crystal  space group  case  theory  result
ZnCrF6  R-3  -2.4% uniaxial strain along [0001]  hybrid DFT (HSE06)  volume 12.9 Å³ per atom
InPtMg  F-43m  -  DFT (LDA)  density of states within about 0.2 eV of the Fermi level 0.434 states/eV per atom; mean Fermi velocity 9.090 10⁵ m/s; shear modulus (Hill average) 25.15 GPa; Young's modulus (Hill average) 69.65 GPa; elastic constant C11 136.2 GPa; elastic constant C12 83.00 GPa